* HfB$_{2}$ (hafnium diboride) (P6/mmm, hexagonal), bound F–vacancy pair, with the vacancy on the B site,, fluorine with 3 Hf and 4 B in its coordination shell: r²SCAN vibrational energy ħω of F in the fixed host (lowest of three modes) 46 meV, vibrational energy ħω of F in the fixed host (middle of three modes) 71 meV, vibrational energy ħω of F in the fixed host (highest of three modes) 71 meV